{"formula": "amorphous SiO2 with 4.1 OH per nm²", "case": "reaction O-H* + O-Si(nPr)Cl2* → (O)2Si(nPr)Cl* + HCl (later ligand exchange; following O-H* + Si(nPr)Cl3 → O-Si(nPr)Cl2* + HCl; the grafted Si is bonded to one O of the surface), 1.45 nm² cell", "xc": "ωB97M-V//r2SCAN+rVV10", "remark": "not checked against measurements; one patch of a glass that a learned potential made", "reaction energy to the separated products [eV]": 0.54, "reaction energy with products still adsorbed [eV]": 0.27, "desorption energy of the gaseous product [eV]": 0.27}
{"formula": "amorphous InGaZnO4 (cooled at 3 K/ps)", "case": "Ga atom (bonded to 4 O; 3.23 Å from the defect) at interstitial H (charge +1; as a hydroxyl; nearest metals Zn at 2.6 Å, Ga at 2.6 Å, Zn at 2.7 Å, In at 2.8 Å and In at 3.2 Å)", "xc": "LAK on r2SCAN geometries", "remark": "such values missed their lab check; a learned potential made the glass; includes a lasting rearrangement of the glass", "⁷¹Ga NMR quadrupolar coupling parameter C_Q [MHz]": 20.6}
{"formula": "SiO2/Si(001) (model 3)", "case": "Si vacancy (charge +1; spin moment 1 μB; 4.8 Å into the Si from the interface; nearest its centre are Si at 1.9 Å, Si at 2.0 Å and Si at 2.4 Å) in a stack", "xc": "PBEsol on HSE06 geometries", "remark": "atoms' shifts narrowly missed their lab check; one small model of the interface", "initial-state Si 2p XPS shift produced by the defect at a single atomic site 3.7 Å from its center [eV]": 0.20, "defect-induced Si 2p core-level binding energy shift (initial-state approximation, single atom at 3.8 Å from the defect centre, 3rd highest in value of 3 groups there) [eV]": 0.13, "initial-state Si 2p binding-energy shift caused by the defect (mean over 2 atoms 3.8 Å from the defect's centre, the 2nd highest in value of 3 sorts there) [eV]": 0.21, "initial-state Si 2p binding-energy shift caused by the defect (mean over 2 atoms 3.8 Å from the defect's centre, the highest in value of 3 sorts there) [eV]": 0.33, "defect-induced Si 2p core-level binding energy shift (initial-state approximation, single atom at 3.9 Å from the defect centre, 3rd highest in value of 3 groups there) [eV]": 0.10, "initial-state Si 2p BE shift due to the defect for the atom with the 2nd highest of 3 distinct values 3.9 Å from its center [eV]": 0.28}
{"formula": "bare Cu(111)", "case": "reaction Hf(NO3)4 → HfN4O12* (with its ring open) at a full inhibitor layer of butanethiol (bound by BuSH → C4H9S* + ½ H2; 6.1 per nm²), less one molecule per cell,, 1.48 nm² cell, gas at 10 Pa", "xc": "transition-state theory on r2SCAN+rVV10", "remark": "not checked against measurements; from a constrained structure, not a true saddle; the inhibitors move aside, over an unknown barrier; the top may be a constrained point on the way into the layer; with estimated vibrations", "log10 of the backward rate constant (s⁻¹) at 250 °C": -5.5, "log10 of the reactive sticking coefficient at 250 °C": -12.1}
{"formula": "clean Ru(0001) surface", "case": "reaction Mo(C6H6)2 → C12H11Mo* + H* (by C-H scission), 1.01 nm² slab cell, gas phase at 10 Pa", "xc": "transition-state theory on r2SCAN+rVV10", "remark": "this method missed its lab check on sticking probabilities; crowded by its periodic images; the adsorbed molecule has a nearly broken bond", "Arrhenius activation energy referenced to the adsorbed state at 250 °C [eV]": 0.97, "lg(A/s⁻¹) for the forward reaction of the adsorbed reactant, T = 250 °C": 13.9, "log10(k/s⁻¹) from the adsorbed state at 250 °C": 4.6}
{"formula": "gas-phase dissociative electron attachment e⁻ + In(MeCp)Me → In(MeCp) + CH3⁻", "xc": "r2SCAN-D4//ωB97X-D3(BJ)", "remark": "not checked against measurements", "thermochemical threshold Eth(0 K) [eV]": 0.35}
{"formula": "m-HfO2", "case": "Mo_Hf, charge +1, spin 1/2, about C1 symmetry, nucleus: O with 1 Mo at 1.93 Å and 2 Hf at 2.13 to 2.21 Å, 1.93 Å from the atom with the most spin", "xc": "DFT-HSE06", "smallest-magnitude principal value of the ¹⁷O hyperfine tensor [MHz]": 6.01, "principal component of A(¹⁷O) with the second-largest magnitude [MHz]": 8.39, "largest-magnitude principal value of the ¹⁷O hyperfine tensor [MHz]": -13.6, "core contribution to the ¹⁷O Fermi contact term [MHz]": 2.63}
{"formula": "C interstitial within a freestanding 2H-MoTe2 monolayer", "xc": "DFT-HSE06", "remark": "such sites, shapes and spins missed their lab check", "total magnetic moment (spin only) in charge state +2 [μB]": 0.0, "nearest-neighbour C–Mo distance in charge state +2 [Å]": 1.99, "Bader charge of C for the defect in charge state +2 [e]": -0.97, "total magnetic moment (spin only) in charge state +1 [μB]": 1, "nearest-neighbour C–Mo distance in charge state +1 [Å]": 2.03, "Bader charge of C for the defect in charge state +1 [e]": -0.93}
{"formula": "β-Si3N4(0001) with 6.0 NH2 and 6.0 NH per nm²", "case": "reaction N-H* + CoCp2 → N-Co(C5H5)* + CpH (first ligand exchange), 1.50 nm² cell", "xc": "HSE06-D3(BJ)//r2SCAN+rVV10 with a ωB97M-V cluster correction", "remark": "r2SCAN+rVV10 missed its lab check on barriers; a spin crossing wasn't calculated; its electronic state is in doubt", "activation barrier from the adsorbed state [eV]": 2.24, "energy of the transition state above the separated reactants [eV]": 1.68, "ΔE‡_rev (adsorbed products) [eV]": 0.43, "overall reaction barrier, maximum energy rise from any state to a subsequent state, including product desorption [eV]": 2.24}
{"formula": "Ta at the Σ11(113)[1-10] STGB in bcc Mo", "case": "1.01 solute atoms/nm²", "xc": "RPBE", "remark": "the same calculation in r2SCAN missed its lab check", "segregation energy at the most stable site, relative to the most stable site in bulk Mo (negative = bound) [eV]": -0.40}
{"formula": "short-circuited Au(001)/BaTiO3(001)/Au(001) capacitor with a tetragonal P4mm film", "case": "17 cation planes thick, ending in BaO, fcc Au strained to fit the film, abrupt single-domain model", "xc": "RPBE on r2SCAN+rVV10 geometries", "remark": "the same calculation in HSE06 missed its lab check", "electron barrier height for polarization directed away from the interface [eV]": 1.23, "electron Schottky barrier height with polarization pointing toward the interface [eV]": 0.76, "hole injection barrier at the electrode from which the polarization points away [eV]": 0.67, "hole injection barrier at the electrode to which the polarization points [eV]": 1.14}
{"formula": "free pair of neutral boron and rubidium atoms", "case": "lowest state identified, atoms colliding head-on, vs. initial relative kinetic energy", "xc": "scalar-relativistic LDA", "remark": "not checked against measurements", "distance of closest approach at 1000 eV [Å]": 0.368, "distance of closest approach at 3000 eV [Å]": 0.2208}
{"formula": "alpha-Al2O3", "case": "Os_Al, M_tot = 1 μ_B at q = -4, M_tot = 2 μ_B at q = -5, metastable state at q = -4", "xc": "DFT-r2SCAN", "remark": "one charge is never the lowest (negative U); the same atoms are lower as another defect; an unsure charge correction; such values missed their lab check", "emission linewidth at 0 K for hole capture by the -5 charge state [eV]": 0.60}
{"formula": "unsupported 4-cation-layer slab model of the brookite TiO2 (111) surface", "case": "indices defined for lattice constants 9.2, 5.4, 5.1 Å, nothing adsorbed", "xc": "one-shot HSE06 on r2SCAN+rVV10 orbitals and geometries", "remark": "not checked against measurements; the k-mesh can miss a band edge", "VBM depth below the mean vacuum level of the two faces [eV]": 8.30}
{"formula": "dissociation of adsorbed Cp into adsorbed cyclo[CCHCHCHCH] and an adsorbed H atom on Rh(211)", "xc": "rev-vdW-DF2", "remark": "not checked against measurements", "reaction energy E_rxn, non-interacting separate adsorbates [eV]": 0.12}
{"formula": "a-Ta2O5 with a surface OH coverage of 4.7 per nm²", "case": "reaction Ru(tmm)(CO)3 → Ru(tmm)(CO)2* + CO (Ru(tmm)(CO)3 = tricarbonyl(trimethylenemethane)ruthenium) at a full inhibitor layer of trimethoxy(propyl)silane (bound by Si(nPr)(OMe)3 + H* → SiC5H13O2* + CH4O; 1.6 per nm²), 1.27 nm² slab cell, gas phase at 10 Pa", "xc": "transition-state theory on optB88-vdW//r2SCAN+rVV10", "remark": "not checked against measurements; one patch of a glass that a learned potential made; the slab has a lower form; with estimated vibrations", "Ea,des of the gaseous product at 250 °C (Arrhenius) [eV]": 0.30, "decadic logarithm of the rate constant for release of the gaseous product from the surface in s⁻¹ at 250 °C": 11.5}
{"formula": "diamond-cubic Ge", "case": "As_Ge-C_Ge, at the measured lattice, charge -1, atom: Ge with 1 C at 1.95 Å and 3 Ge at 2.44 to 2.51 Å, 1.9 Å from the defect", "xc": "r2SCAN ΔSCF", "remark": "such values missed their lab check; one k-point can split like atoms by about 0.3 eV", "Ge 2p core-level shift relative to the perfect crystal [eV]": -0.13, "initial-state component of the germanium 2p XPS chemical shift, referenced to the defect-free host [eV]": -0.20, "final-state contribution to the Ge 2p core-level shift relative to the perfect crystal [eV]": 0.07}
{"formula": "gas-phase reaction SbH2(SMe) → SbH + MeSH", "xc": "transition-state theory on CCSD(T)//PBE0-D3(BJ)", "remark": "not checked against measurements; the products need a change of spin", "log10(k∞/s⁻¹) at 200 °C": -3.7, "log10(k∞/s⁻¹) at 300 °C": -0.7, "log10(k∞/s⁻¹) at 400 °C": 1.4}
{"formula": "diamond cubic Si", "sg": "Fd-3m, #227", "case": "W_i, charge 0, atom: Si with 4 Si at 2.33 to 2.40 Å and 1 W at 2.43 Å, 2.4 Å from the defect", "xc": "HSE06 ΔSCF on r2SCAN geometries", "remark": "such values missed their lab check; one k-point can split like atoms by about 0.3 eV; the frozen core may make Si's shifts 10 to 20% too large", "Si 2p core-level shift relative to the perfect crystal [eV]": 0.33}
{"formula": "gaseous Rh(Me-amd)(C2H4)2⁺", "case": "doublet, cation of: (N,N'-dimethylacetamidinato)bis(ethylene)rhodium", "xc": "ωB97X-D3(BJ)", "Rh Hirshfeld charge [e]": 0.50, "Hirshfeld charge on the N,N'-dimethylacetamidinato ligand [e]": 0.22, "Hirshfeld charge on each ethylene ligand [e]": 0.14, "integrated spin density on the Rh atom (Hirshfeld partitioning)": 0.70, "Hirshfeld spin population on the N,N'-dimethylacetamidinato ligand": 0.29, "Hirshfeld spin population on each ethylene ligand": 0.01}
{"formula": "glassy Ta50C25N25", "case": "non-spin-polarized DFT", "xc": "DFT-r2SCAN", "remark": "not checked against measurements; a learned potential made the glass", "density [g cm⁻³]": 13.26, "density of states at the Fermi level [states/(eV atom)]": 0.29}
{"formula": "amorphous In-Zn oxide (In:Zn = 1:3)", "case": "O atom (bonded to 1 In and 3 Zn; 2.72 Å from the defect) at an O vacancy (charge +2; the missing O was bonded to 4 Zn; nearest metals Zn at 2.4 Å, Zn at 2.5 Å, Zn at 2.5 Å, Zn at 2.6 Å and Zn at 2.8 Å)", "xc": "DFT-r2SCAN", "remark": "such values missed their lab check; a learned potential made the glass", "¹⁷O NMR quadrupolar coupling parameter C_Q [MHz]": 1.43, "quadrupole asymmetry parameter η": 0.42}
{"formula": "gas-phase EI fragmentation pathway WF(NH2) + e⁻ → W(NH2) + F⁺ + 2e⁻", "xc": "B2GP-PLYP-D3(BJ)//ωB97X-D3(BJ)", "remark": "not checked against measurements; a ground state's spin is unsure", "thermochemical threshold Eth(0 K) [eV]": 23.50}
{"formula": "gas-phase reaction Y(mmp)3 → Y(mmp)2 + mmp", "case": "mmp: 1-methoxy-2-methyl-2-propoxo", "xc": "ωB97M(2)//PBE0-D3(BJ)", "remark": "not checked against measurements; the functionals disagree widely", "bond dissociation enthalpy at 298 K [kJ/mol]": 546.1}
{"formula": "the gas-phase reaction B(NEt2)3 → B(NHEt)(NEt2)2 + C2H4", "xc": "transition-state theory on CCSD(T)//PBE0-D3(BJ)", "remark": "not checked against measurements", "log10(k∞/s⁻¹) at 200 °C": -19.0, "log10(k∞/s⁻¹) at 300 °C": -13.3, "log10(k∞/s⁻¹) at 400 °C": -9.2}
{"formula": "gas-phase dissociative electron attachment e⁻ + Si(CH2SiMe3)F3 → SiF3⁻ + CH2SiMe3", "xc": "PBE0-D3(BJ)//ωB97X-D3(BJ)", "remark": "not checked against measurements", "thermochemical threshold Eth(0 K) [eV]": 1.99}
{"formula": "2H⁺/2e⁻ reduction of [PtCl2(OH)3(H2O)]⁻ to [PtCl2(OH)(H2O)]⁻ and 2 H2O in water", "xc": "ωB97M-V/SMD//B3LYP-D4 with 12 explicit outer waters", "remark": "the method's mean absolute error on like measurements is 0.19 V", "standard electrode potential vs SHE [V]": 1.05}
{"formula": "silicon dangling bond with two Si neighbors and one O neighbor, near the interface between Si(001) and Al2O3", "case": "0.6 Å into the Si from interface 1, the upper (001) face of Si against Al2O3, total charge 0, reaction: Si• + HF → Si-F + H", "xc": "DFT-HSE06", "remark": "one path at one site in one model; a route with other bond changes is lower; the released atom ends up bonded, not free; not checked against measurements", "ΔETS vs. DB⁰ + HF(g) [eV]": 1.15}
{"formula": "clean W(110) surface", "case": "reaction [C8H20NSi]* + HfCl4 → Cl* + [C8H20NSi]HfCl3* at a full inhibitor layer of butyl(dimethylamino)dimethylsilane (bound by SiMe2(nBu)(NMe2) → SiC8H20N* + ½ H2; 2.0 per nm²), 1.48 nm² slab cell, gas phase at 10 Pa", "xc": "transition-state theory on r2SCAN+rVV10", "remark": "not checked against measurements; from a constrained structure, not a true saddle; the product can fall back, so it assumes a further step that takes 1 s; with estimated vibrations", "log10 of the net rate per site in s⁻¹ at 150 °C, ignoring competing reactions": -19.4, "log10 of the net rate per site in s⁻¹ at 250 °C, ignoring competing reactions": -18.4, "log10 of the net rate per site in s⁻¹ at 350 °C, ignoring competing reactions": -17.7}
{"formula": "reaction Al(CH3)3* → Al(CH3)2* + CH3* on Al/Ni-terminated NiAl(110) precovered with 7.5 Cl per nm²", "case": "A = 0.94 nm²", "xc": "optB88-vdW//rev-vdW-DF2", "remark": "the same calculation in rev-vdW-DF2 missed its lab check on clean surfaces' barriers", "intrinsic activation energy of the surface step, from the adsorbed reactant [eV]": 0.76, "apparent activation barrier, referenced to the gas-phase reactant [eV]": 0.05}
{"formula": "free pair of neutral nickel and osmium atoms", "case": "lowest state identified, atoms colliding head-on, vs. initial relative kinetic energy", "xc": "scalar-relativistic MP2", "remark": "not checked against measurements; lacks spin-orbit coupling, which matters here; less sure, as one determinant describes the pair poorly", "distance of closest approach at 1 eV [Å]": 1.677, "distance of closest approach at 3 eV [Å]": 1.633}
{"formula": "AuAl2", "sg": "Fm-3m, #225", "case": "Cl at a vacancy trap on the Au sublattice, Cl coordinated by 8 Al, vacancy formation energy included, Cl referenced to Cl2 gas and removed Au to elemental Au", "xc": "RPBE on rescaled r2SCAN geometries", "remark": "not checked against measurements; it has a very soft mode at the vacancy, so its vibrations are rough", "solution energy including r2SCAN zero-point energy [eV]": 2.81}